First-principles data

r²SCAN+rVV10 gives Mn_4 cluster supported on a MoTe2 monolayer (lowest in energy among the flat-lying isomers) a shortest Mn-Mn bond length in the cluster of 2.66 angstrom, a shortest distance to a surface Te atom of 2.74 angstrom, a Q_Bader of the cluster of 1.35 e, a net Hirshfeld spin moment of the cluster of 0.0 μB and a cluster–substrate binding energy excluding the relaxation of the detached cluster (positive = bound) of 2.94 eV.